{"formula": "cyclo[CCCH₂CHCCCHCH₂]* → CCHCH₂CCCH₂CHC* on Rh(211)", "xc": "rev-vdW-DF2", "remark": "not checked against measurements", "energy of reaction with all species adsorbed separately [eV]": -0.37}
{"formula": "bond scission of adsorbed CH₃NCCH that gives CH₂NCCH* and H* on ruthenium (101̄1)", "xc": "r²SCAN+rVV10//rev-vdW-DF2", "remark": "not checked against measurements", "energy of reaction with all species adsorbed separately [eV]": -0.06}
{"formula": "a-SiO₂ (4.1 OH/nm²)", "case": "reaction Mo(C6H6)2 → Mo(C6H6)* + C6H6, simulation cell cross-section 1.45 nm²", "xc": "optB88-vdW//r²SCAN+rVV10", "remark": "not checked against measurements; a structure isn't fully relaxed; one patch of a glass that a learned potential made; the slab has a lower form", "E(separated products) − E(separated reactants) [eV]": 2.01}
{"formula": "clean Mo(110)", "case": "reaction Ru(dmbd)(CO)3 → Ru(CO)3* + dmbd* (Ru(dmbd)(CO)3 = tricarbonyl(2,3-dimethylbutadiene)ruthenium), simulation cell cross-section 1.12 nm²", "xc": "rev-vdW-DF2//r²SCAN+rVV10", "remark": "not checked against measurements", "adsorbed-product state energy with respect to the isolated reactants (with annealing of the surface) [eV]": -5.46}
{"formula": "CH₃N_ad → CH₂N_ad + H_ad on PtSi (011) (Si-terminated, axes b < a < c)", "xc": "r²SCAN+rVV10//rev-vdW-DF2", "remark": "not checked against measurements; the surface itself rearranges", "energy of reaction with all species adsorbed separately [eV]": -0.50}
{"formula": "amorphous Si₃N₄ film surface with NH₂ and NH site densities of 4.3 and 4.3 nm⁻², respectively", "case": "reaction [C3H4F3S]* + MoO2Cl2 → Cl* + [C3H4F3S]MoO2Cl at a full inhibitor layer of CF3C2H4SH (bound by CF3C2H4SH + NH2* → C3H4SF3* + NH3; 3.4 per nm²), simulation cell cross-section 1.16 nm²", "xc": "r²SCAN+rVV10", "remark": "not checked against measurements; its edge-sharing tetrahedra may be unusually reactive; one patch of a glass that a learned potential made; the slab has a lower form", "reaction energy from the separated reactants to the adsorbed products [eV]": -0.71, "E(separated products) − E(separated reactants) [eV]": 0.28}
{"formula": "reaction Al(CH3CH(CH2)CH3)2(EtCp)* → Al(CH3CH(CH2)CH3)(EtCp)* + CH3CH(CH2)CH3* on Al/Ni-terminated NiAl(110)", "xc": "r²SCAN+rVV10//rev-vdW-DF2", "remark": "this method puts whole depositions too far uphill", "energy of reaction with all species adsorbed separately [eV]": -0.43}
{"formula": "a-TiO₂ (4.1 OH/nm²)", "case": "reaction O-H* + Ru(EtCp)2 → O-Ru(EtCp)* + EtCpH (Ru(EtCp)2 = bis(ethylcyclopentadienyl)ruthenium) at a full inhibitor layer of acetylacetone (enol) (bound by Hacac + OH* → C5H7O2* + H2O; 2.0 per nm²), simulation cell cross-section 1.46 nm²", "xc": "HSE06-D3(BJ)//r²SCAN+rVV10", "remark": "not checked against measurements; one patch of a glass that a learned potential made", "reaction energy from the separated reactants to the adsorbed products [eV]": 0.97, "E(separated products) − E(separated reactants) [eV]": 0.75}
{"formula": "the reaction CHCHCHCCHO* + O* → CCHCHCCHO* + OH* on Ir(111)", "xc": "optB88-vdW//rev-vdW-DF2", "remark": "not checked against measurements", "energy of reaction with all species adsorbed separately [eV]": 0.33}
{"formula": "TiN(111), with a full layer of O in the places of the next N, and H on one O in three", "case": "reaction O-H* + HfCp(OMe)3 → O-Hf(C5H5)(OMe)2* + MeOH (with further changes of bonds; HfCp(OMe)3 = (cyclopentadienyl)trimethoxohafnium), 0.93 nm² cell", "xc": "optB88-vdW//r²SCAN+rVV10", "remark": "not checked against measurements; other bonds change too", "E(separated products) − E(separated reactants) [eV]": -1.47, "E_des of the gaseous product [eV]": 0.22}
{"formula": "reaction Cu(Me-amd)* + O* → Cu* + CH3NC(CH3)(O)NCH3* on Cu(111)", "case": "Me-amd: N,N'-dimethylacetamidinate", "xc": "optB88-vdW//rev-vdW-DF2", "remark": "this method puts whole depositions too far uphill", "energy of reaction with all species adsorbed separately [eV]": 1.29}
{"formula": "loss of one Cl atom from adsorbed SiBrCl₂ to the surface, forming SiBrCl* and Cl*, on Si-terminated MoSi₂(112) in the tetragonal phase", "xc": "rev-vdW-DF2", "remark": "not checked against measurements", "energy of reaction with all species adsorbed separately [eV]": -0.34}
{"formula": "WO₂(C₂H₄)Cl* → WO₂Cl* + C₂H₄* on W(110)", "xc": "optB88-vdW//rev-vdW-DF2", "remark": "this method puts whole depositions too far uphill", "energy of reaction with all species adsorbed separately [eV]": -0.35}
{"formula": "reaction NH* → H* + N* on Mo/N-terminated β-Mo2N(001)", "xc": "RPBE//rev-vdW-DF2", "remark": "not checked against measurements", "energy of reaction with all species adsorbed separately [eV]": 0.01}
{"formula": "Si(100)-(2×1), with one Cl on each dimer atom", "case": "etch step (*Si)2(*SiCl)Si• + ClF3(g) → (*Si)2(*SiCl)SiF + ClF2(g) (the dangling bond taking F from ClF3), 1.18 nm² cell", "xc": "HSE06-D3(BJ)//r²SCAN+rVV10", "remark": "not checked against measurements; other bonds change too", "relative energy of the adsorbed product state (separated reactants = 0) [eV]": -6.11}
{"formula": "the reaction PH3* → PH2* + H* on Al/Co-terminated CoAl(110)", "xc": "RPBE//rev-vdW-DF2", "remark": "not checked against measurements", "energy of reaction with all species adsorbed separately [eV]": -0.97}